Calculated properties

crystal, symmetry, theory, remark, result, experiment
calcium tantalum nitride (CaTaN2), No. 227, DFT-r2SCAN, -, mass density 8.62 g/cm³; energy above the lowest-energy combination of other phases 35 meV/atom; cohesive energy (E_coh) 6.32 eV per atom; electronic density of states at the Fermi level N(EF) 0.22 per eV per atom, -
Ac2NiPd, Amm2, DFT-r2SCAN, -, calculated band gap 0.00 eV, -
intermetallic BaAu2Bi2, No. 11, DFT-PBE, -, formation enthalpy -0.54 eV per atom, -
Al(SCN)Cl2, No. 6, r2SCAN+rVV10, -, min. optical phonon freq. 71 cm^-1; frequency of the highest optical mode at the Γ point (LO–TO splitting included) 2179 cm^-1; total bandwidth of hyperbolic dispersion 325 cm^-1; lowest polar phonon frequency 150 cm^-1, -
In6Te2Se7, No. 8, r2SCAN+rVV10, -, largest principal effective mass of holes 2.126 m0; energy separation to the next band at the valence band maximum 0.16 eV; avg. intralayer hole eff. mass 1.81 m0, -
Na3Sb(AsF6)2F6, No. 147, DFT-r2SCAN, -, calculated band gap 6.40 eV, -
magnesium mercury chromium oxide (MgHgCr2O8), No. 12, G0W0 with spin-orbit coupling, -, calculated band gap 3.51 eV, -
KAsH2, No. 44, DFT-r2SCAN, without LO-TO splitting, maximum zone-center phonon frequency (no LO-TO splitting) 2120 cm^-1, -
barium mercury tungsten oxide (Ba2HgWO6), No. 148, DFT-r2SCAN, -, formation enthalpy -2.40 eV per atom, -
brannerite CdV2O6, -, DFT-r2SCAN, -, formation enthalpy -2.30 eV per atom, -
Ca2SF2, P-3m1, DFT-HSE06, -, calculated band gap 4.76 eV, -
PbTeI6, No. 149, rev-vdW-DF2, -, formation enthalpy -0.28 eV per atom, -
Nb3TeI7, No. 156, "r2SCAN+rVV10, averaged at 300 K", -, avg. mh* 4.50 m0, -
rock-salt RbBr, Fm-3m, r2SCAN+rVV10, -, Fröhlich electron–LO-phonon coupling constant α for the conduction band 3.34; Eb of the large electron polaron 56.5 meV; Fröhlich hole–LO-phonon coupling constant α 8.37; average energy of the polar LO modes 16 meV; static relative permittivity εs entering the polaron model 4.5, -
lithium niobium sulfide (LiNbS2), No. 160, "r2SCAN, of the electrons alone", -, refractive index 3.395, -
cesium lutetium oxide (CsLuO2), No. 152, DFT-r2SCAN, -, mass density 6.19 g/cm³; cohesive energy (E_coh) 5.45 eV per atom, CsLuO2 (phase not stated): density 7.8 g/cm³